{"formula": "SnZrS₃Se", "sg": "Pmn2₁", "case": "sheet, number of layers: 5", "xc": "LDA", "remark": "doubtful: the gap is so narrow that the bands may be crossed or inverted", "calculated band gap [eV]": 0.02}
{"formula": "In₈ZnAg₃", "sg": "Pm3̄m", "xc": "r2SCAN+D4", "volume [Å³/atom]": 23.4}